Computed values

Formula & Space group & System & Functional & Remark & Result \\
\hline
fcc rhodium (100) substrate with a thin melt-quenched titanium overlayer & - & layer loading 26 atoms per square nanometre, mean of 2 model structures, 116 Å² cell in plane & r2SCAN + Boltzmann transport & this method missed its lab check; a learned potential made the layer; so thin a layer can crystallize, which makes the result depend on the cell; the samples are probably one ordered structure & 1 - p (0 for a specular surface) 0.682; Δρ·d per surface, thick-film limit 4.54 μΩ cm nm \\
alpha-quartz GeO2 & P3121 & Fe on Ge's site & HSE06 & less sure for a partly filled d or f shell; the host's gap may be too narrow; this method missed its lab check & transition level ε(1+/0) measured from the VBM 1.09 eV; transition level ε(1+/0) measured down from the CBM 4.77 eV; transition level ε(0/1-) measured from the VBM 2.45 eV; transition level ε(0/1-) measured down from the CBM 3.40 eV \\
gas-phase ion-pair formation e⁻ + nBuOH → nBu⁺ (rearranged) + OH⁻ + e⁻ & - & parent molecule: 1-butanol & r2SCAN-D4//ωB97X-D3(BJ) & not checked against measurements & minimum energy thermochemically required for the reaction at 0 K 9.17 eV \\
beta-Si3N4 & P63/m & Au on Si's site, net spin 0 μB at charge -1 and 1 μB at charge -2, in a metastable form at charge -2 & HISS & the spin is unsure; a lower electronic state was found; such barriers missed their lab check, and real ones can be far lower & hole capture barrier E_b (classical, CCD, initial charge state q = -2) 2.12 eV; activation barrier for capture of a hole at charge -2, Marcus model 0.94 eV \\
amorphous ternary oxide containing indium and zinc in a mole ratio of 1 to 1 & - & In atom (bonded to 5 O at 2.03 to 2.40 Å), undefected host, quenched structure no. 2 & LAK on r2SCAN geometries & such values missed their lab check, which had only other elements; a learned potential made the glass & C_Q (e²qQ/h) of ¹¹⁵In 229 MHz \\
scandium-doped AlN, hexagonal BN-like polymorph with planarity enforced, 16.7% cation-site doping & - & zero pressure, one Al40Sc8N48 SQS & LDA & not checked against measurements & energy relative to the wurtzite phase 98.0 meV per formula unit \\
aqueous cleavage of the Si-Si bond of Si(OSiH3)2(SiH3)-SiH3 (a cluster model of silicon under its native oxide) by HF & - & associative attack at 1 molar etchant, with 3 more water molecules included explicitly & LC-ωPBE-D3(BJ)/SMD//B3LYP-D4 & this method missed its lab check & ΔG‡ at 25 °C (maximum rise in G from the reactants or any prior minimum) 91.1 kJ/mol; log10 of the pseudo-first-order Eyring rate constant per bond in s⁻¹ at 25 °C and 1 mol/L etchant -3.2 \\
AlMe3 adsorbed on chlorinated α-Al2O3(0001), with 5.1 terminal Cl and 5.1 bridging OH per nm² & - & adsorbed as the whole molecule, 0.73 per square nanometre & rev-vdW-DF2//r2SCAN+rVV10 & not checked against measurements; at best metastable, as a reacted form is lower in r2SCAN+rVV10 & E_ads (vs. ½ Al2Me6) 0.01 eV \\